Simulation summary

conversion of H₂O₂ and GeH(SiH₃)₃ to H₂O and GeH(SiH₃)₂(OSiH₃) in an aqueous medium, 1 M undissociated species in pure water, implicit solvent only; DLPNO-CCSD(T)/CBS//B3LYP-D4 plus ωB97M-V/SMD solvation (remark: checked against only a few measurements); change in Gibbs energy on reaction at 25 °C: -415.7 kJ mol⁻¹